Calculated properties

crystal & space group & case & method & remark & result \\
\hline
wurtzite GaN & P63mc & Mn on Ga's site next to S on N's site, charge +1, spin 2, about Cs symmetry, nucleus: Ga with 4 N at 1.94 to 1.98 Å, 3.13 Å from the atom with the most spin, mean of 2 alike & DD-PBE0 on HSE06 geometries & the sign means little, as η is near 1 & ⁶⁹Ga quadrupole coupling constant 8.16 MHz \\
beta-gallium(III) oxide & C2/m, #12 & Ag substituting for Ga, charge 0, spin 1, on the Ga site with 6 O at a mean 2.00 Å, about Cs symmetry, nucleus: Ga with 6 O at 1.93 to 2.06 Å, 3.08 Å from the atom with the most spin, mean of 2 alike & HSE06 & - & ⁶⁹Ga quadrupole coupling constant -5.62 MHz; η$_{EFG}$ 0.81; local spin population from Voronoi analysis -0.002 electrons; s-orbital spin population in the atom's PAW sphere -0.002 electrons; p-projected spin magnetization within the atom's PAW sphere -0.002 electrons \\